At the ωB97M-V/SMD//B3LYP-D4 level, Si-Ge bond breaking by OH⁻(aq) in SiGe modeled as a SiF3-Ge(SiH3)3 cluster (1 M etchant, 3 more waters treated explicitly, associative channel) (remark: this method missed its lab check; no saddle was found, so a constrained structure stands in for it) shows a Gibbs energy of activation for TS1 measured from the separated reactants (Si-O formation and H transfer, 25 °C) of 33.6 kJ/mol.